Simulation summary

Crystal & Symmetry & Theory & Result \\
\hline
InCo$_4$CuSe$_8$ & F$\bar{4}$3m, No. 216 & r²SCAN & E$_{hull}$ 29 meV per atom; cohesive energy (E$_{coh}$) 3.63 eV per atom; theoretical density 6.52 g/cm³ \\
InYLa$_2$O$_6$ & P2$_1$/c, No. 14 & r²SCAN & C$_{11}$ 243 GPa; C$_{12}$ 123 GPa; C$_{13}$ 107 GPa; C$_{22}$ 252 GPa; C$_{23}$ 109 GPa; C$_{33}$ 202 GPa \\
CuIr$_2$Fe & C2/m, No. 12 & r²SCAN & closest Ir–Cu contact distance 2.59 angstrom; closest Fe–Ir contact distance 2.60 angstrom \\
Na2ZnBe2O4 & C2/m & r²SCAN shifted to the HSE06 gap & principal refractive index at 589 nm (axis inclined 45° to c) 1.66; refractive index along the b axis at 589 nm 1.69; index of refraction at 589 nm along a principal axis tilted 20° from a 1.73 \\